Calculations on electrons trapped by the film itself in Sc$_2$O$_3$ glass (averaged over sites) with HSE06 (remark: this method failed its lab check; a learned potential made the glass) yield an effective correlation energy U (charge -1) of 0.37 eV.

With HSE06, we obtain for a vacant N site in Si$_4$N$_2$O$_5$ glass (averaged over sites) (remark: this method failed its lab check in oxides; a learned potential made the glass; HSE06 spreads holes too much in silica) an effective correlation energy U (charge 0) of 0.25 eV.

Calculations on Cl in an interstitial position in AlN glass (averaged over sites) with HSE06 (remark: this method failed its lab check in oxides; a learned potential made the glass) yield an effective correlation energy U (charge 0) of 0.10 eV.

Calculations on Sb on In's site in amorphous InGaZnO4 (mean over sites) with HSE06 (remark: this method failed its lab check; a learned potential made the glass) yield an effective correlation energy U (charge +1) of -0.85 eV.

With HSE06, we obtain for an O-on-N antisite in Si$_2$N$_2$O glass (averaged over sites) (remark: this method failed its lab check in oxides; a learned potential made the glass; only 3 of 6 sites gave a value) an effective correlation energy U (charge 0) of -1.32 eV.

With HSE06, we obtain for an As dopant on an Al site in Al$_2$HfO$_5$ glass (averaged over sites) (remark: this method failed its lab check; a learned potential made the glass) an effective correlation energy U (charge +1) of -1.14 eV and an effective correlation energy U (charge 0) of 2.64 eV.

Calculations on Cu in an interstitial position in Ta$_2$O$_5$ glass (averaged over sites) with HSE06 (remark: this method failed its lab check; a learned potential made the glass; only 1 of 6 sites gave a value) yield an effective correlation energy U (charge +1) of 2.41 eV and an effective correlation energy U (charge 0) of -0.42 eV.

Calculations on a Se dopant on an O site in La$_2$O$_3$ glass (averaged over sites) with HSE06 (remark: this method failed its lab check; a learned potential made the glass) yield an effective correlation energy U (charge +1) of -1.10 eV.